- tetragonal TaW2Ti2 (space group I4/mmm), on the lattice of TaW2Mo2: GGA-PBEsol resistivity from phonons at 300 K (in the basal plane) 28.77 μΩ cm, resistivity from phonons at 300 K (along c) 57.30 μΩ cm, electron-phonon coupling constant λ 1.112, electrons' mean free path at 300 K 2.227 nm
- tetragonal SrLiZn (space group P4/nmm): GGA-PBEsol calculated band gap 0.00 eV
- monoclinic Pb4SnTe5 (space group C2/m): GGA-PBEsol (remark: doubtful) electron effective mass 0.12 m_e
- tetragonal Al3PSb2 (space group I-4m2): HSE12s calculated band gap 1.45 eV
- orthorhombic FeAu3 (space group Pmmn): PET-OMat-S (machine-learned potential) volume 16.7 Å³/atom
- orthorhombic YCoSi2 (space group Cmcm), on the lattice of LaCoSi2: HSE calculated band gap 0.00 eV
- RbInGeBr6 (space group P312): PET-OMat-S (machine-learned potential) elastic constant C44 4.25 GPa, Poisson's ratio (Hill average) 0.340, longitudinal speed of sound in a polycrystal 2.155 km/s, transverse speed of sound in a polycrystal 1.062 km/s, elastic Debye temperature 104.8 K
- trigonal Rh3Zn2Sb (space group P-3m1), +3% uniaxial strain along [11-20]: HSE calculated band gap 0.00 eV